Calculated properties

PBEsol on r2SCAN+rVV10 geometries predicts that a shorted capacitor of wurtzite Al0.67Sc0.33N (0001) between Mo(110) electrodes (8 cation planes thick, ordered alloy with zigzag chains of the rarer cation, bcc Mo strained to fit the film, abrupt single-domain model, polarized from bottom to top, with one N vacancy in the outermost layer at the bottom interface, one per 83 Å², neutral cell) (remark: not checked against measurements) has an uncorrected vacancy formation energy referenced to N2 at 0 K of 2.25 eV.